Computed values

When ScHfN2 [R-3m] (spin-orbit: if heavy) is calculated with Ziman's formula (on r²SCAN's electron-phonon coupling, with PBEsol's spin-orbit correction), the rise of the phonon-limited resistivity with temperature at 300 K in r2SCAN, with any correction for spin-orbit coupling is 0.476 % per K.
When HfZr2N3 [P-3m1] is calculated with Ziman's formula (on r²SCAN's electron-phonon coupling, with PBEsol's spin-orbit correction), the rise of the phonon-limited resistivity with temperature at 300 K in r2SCAN, with any correction for spin-orbit coupling is 0.416 % per K.
We ran Ziman's formula (on r²SCAN's electron-phonon coupling, with PBEsol's spin-orbit correction) on Ta2W5 [R-3m] and found that its rise of the phonon-limited resistivity with temperature at 300 K in r2SCAN, with any correction for spin-orbit coupling is 0.366 % per K.